formula	system	theory	remark	shortest non-bonded adsorbate Ga to surface O distance [Å]
GaEt3 adsorbed on TiN(111), with a full layer of O in the places of the next N	coverage 1.08 per nm², intact	r2SCAN+rVV10	an idealized termination	2.82
GaMe3 adsorbed on bare α-quartz SiO2(0001), closed by siloxane bridges	intact molecule, surface coverage 0.70 nm^-2	r2SCAN+rVV10	-	2.67